formula & symmetry & case & measured & theory & result \\
\hline
La$_{8}$Ta$_{6}$WSiO$_{32}$ & P1 & - & - & r2SCANh & formation energy -3.44 eV/atom \\
AgHg2BS4 & Pmn21 & P on S's site & - & the study of a defect (r2SCAN, against HSE06's band edges) & defect's formation energy in mid-gap, under the growth that favours it 1.18 eV \\
TaRu$_{3}$C & Pm$\bar{3}$m & compare: mixture & - & RPBE against the same mixture relaxed again & energy in RPBE above the mixture of its competing phases 166 meV per atom \\
Cs3Bi2Cu3O6 & R-3m & - & - & hybrid DFT (HSE06) & formation energy -0.99 eV/atom \\
LiPrMo$_{2}$O$_{8}$ & P2/c & - & - & r2SCANh & density 5.06 g/cm³; energy above competing phases 36 meV/atom \\
LaY$_{3}$Hf$_{2}$Ta$_{2}$N$_{10}$ & P1 & - & - & DFT (r2SCAN) & shear modulus 111 GPa; Young's modulus 276 GPa \\
Zn$_{3}$V$_{2}$O$_{8}$ & P4$_{3}$32 & - & Zn3V2O8 (kagome staircase, orthorhombic, Cmce): bulk modulus = 120 GPa (XRD under pressure) & r2SCAN+U & bulk modulus 124 GPa \\
Ni9Pt & P2/m & - & Pt0.1Ni0.9 (alloy, Fm-3m): formation enthalpy = -2.72 kJ/mol (298 K, solid solution, from solid Pt and Ni) & DFT (r2SCAN) & formation energy 0.01 eV/atom \\
Zr2CN & R-3m & (10-14) surface & - & DFT (r2SCAN) & work function 2.75 eV \\
pyrochlore In$_{2}$Ru$_{2}$O$_{7}$ & - & - & - & hybrid DFT (HSE06) & computed least direct gap 1.91 eV \\
LiFeO2 & C2/m & (10-2) surface & - & DFT (r2SCAN) & surface energy 1.14 J/m2 \\
ZnCoP2S6 & P21 & - & - & r2SCAN+rVV10 & formation energy -0.45 eV/atom \\
Ba$_{2}$ScCl$_{7}$ & P2$_{1}$ & - & - & hybrid DFT (HSE06) & computed least direct gap 5.14 eV \\
Fe$_{4}$Ni$_{5}$Al$_{10}$ & P4/m & neutral V$_{Fe}$ defect & - & DFT (r2SCAN) & change of the net moment by a vacancy 1.57 μB \\
NaTlAs$_{4}$O$_{12}$ & C2/m & - & - & r2SCAN+rVV10 & formation energy -1.42 eV/atom \\
MoRh$_{2}$ & Cmcm & - & - & DFT (r2SCAN) & volume 14.2 Å³/atom \\
NaSn$_{2}$As$_{3}$ & Cmc2$_{1}$ & - & - & r2SCAN+rVV10 & computed band gap 0.65 eV \\
Ni$_{3}$GaGe$_{2}$Si$_{3}$ (101) surface & Imm2 & sites: 2 & - & the study of adsorption in the RPA (on RPBE's orbitals and structures) & energy of H on one atom less that at its best other site, in the RPA -0.22 eV; energy of CO on one atom less that at its best other site, in the RPA -0.17 eV \\
Sc$_{2}$CS & R$\bar{3}$m & - & - & DFT (r2SCAN) & bulk modulus 132 GPa \\
CdIn$_{4}$Sb$_{4}$S & R3m & - & - & r2SCAN+rVV10 & magnetic moment 0.00 μB/atom \\
Sc$_{6}$Cu$_{23}$ & Fm$\bar{3}$m & - & - & DFT (r2SCAN) & density 7.18 g/cm³; energy above competing phases 27 meV/atom; cohesive energy 4.10 eV/atom; states at Fermi level 0.60 per eV per atom \\
Li47TcO23N & Pm & - & - & DFT (r2SCAN) & density 2.33 g/cm³; energy above competing phases 179 meV/atom \\
NiCuC & P$\bar{3}$m1 & - & - & DFT (r2SCAN) & density 7.77 g/cm³; energy above competing phases 233 meV/atom; cohesive energy 5.15 eV/atom; states at Fermi level 0.38 per eV per atom \\
Ca$_{4}$Ge$_{2}$S$_{3}$ & P6$_{3}$/mmc & - & - & r2SCAN+rVV10 & computed band gap 0.85 eV \\